Simulation summary

Q: What does rev-vdW-DF2 give for Br-precovered Mo(110) (6.2 Br per nm²) with adsorbed OH (A = 1.12 nm²)?
A: The d_min(O–Mo), adsorbate O to surface Mo is 2.14 Å and the r(O–H) within the adsorbate is 0.98 Å.

Q: What does r2SCAN+rVV10 give for Hf(OMe)4 adsorbed on bare β-Mo2N(001) (0.69 intact molecules per nm²) (remark: the surface is metastable, as it has a lower form)?
A: The d_min(O_ads-Mo_surf) is 2.17 Å, the maximum change in Hf–O bond length upon adsorption is 0.160 Å and the maximum change in C–O bond length upon adsorption is 0.024 Å.